Simulation summary

Compound	Symmetry	System	Functional	Mean density of states in a window of roughly ±0.4 eV centred on E$_{F}$ [states/eV per atom]	Strain energy E$_{s}$ [meV atom⁻¹]	σ$_{uniaxial}$ (tensile > 0) [GPa]
ordered CaNbSn$_{0.5}$Ge$_{0.5}$	Cmcm	+1% [010] uniaxial strain	r2SCAN meta-GGA	0.605	0.595	0.795